Computed values

Q: What does r2SCAN give for orthorhombic NiTiP(001) surface (space group Pnma) (Ni termination above P)?
A: The direction-averaged surface stress (tensile positive) is 1.9 N/m.

Task: estimate the r2SCAN result for orthorhombic GaCo3(001) surface (space group Pmmn) (CoGa termination above 2 Co).
Answer: direction-averaged surface stress (tensile positive) 2.9 N/m